formula	symmetry	system	method	remark	result
VPtTe4	P2/m	-	PBEsol	-	E_form -0.29 eV per atom
Bi2S3	-	ultrathin sheet, +3.6% biaxial strain in its plane	SevenNet-0 (machine-learned potential)	-	lowest zone-center optical phonon frequency (negative if imaginary) 26.67 cm⁻¹
Zn2SnGeO6	R3	+3% uniaxial strain along [0001], other dimensions held	PBEsol+D3(BJ)	-	calculated minimum direct band gap 1.112 eV
IrPdNi2Si4	Pm	-	SevenNet-0 (machine-learned potential)	doubtful: it relaxed to a cell whose proportions differ from the given one's by over 8%	arithmetic mean of the Voigt and Reuss shear moduli 43.23 GPa; E_Hill 119.0 GPa